{"formula": "wurtzite GaN", "sg": "P63mc", "case": "interstitial Rh, charge +2, spin 1/2, about Cs symmetry, nucleus: Ga with 4 N at 1.94 Å, 4.19 Å from the atom with the most spin", "xc": "DD-PBE0 on HSE06 geometries", "remark": "the isotropic part lacks core polarization", "gallium-69 contact hyperfine constant [MHz]": 156, "⁶⁹Ga anisotropic hyperfine parameter b (A∥ = a + 2b) [MHz]": 13.1}